Computed values

Calculations on a Ga atom (with a share of the trapped electrons; neighbours O at 1.86, 1.87 and 1.94 Å; nearest metal In at 2.76 Å; 1.69 Å from the defect) at an O vacancy (charge 0; the missing O was bonded to 2 In and 2 Ga; nearest metals Ga at 1.7 Å, In at 1.8 Å, In at 2.4 Å, Ga at 2.5 Å and In at 3.3 Å) in low-density amorphous InGaZnO4 (5.53 g/cm³) with HSE06 ΔSCF on r²SCAN geometries (remark: not checked against measurements; a learned potential made the glass) yield a core-level Ga 2p binding-energy shift (relative to its element's mean in the defect-free film) of -0.46 eV.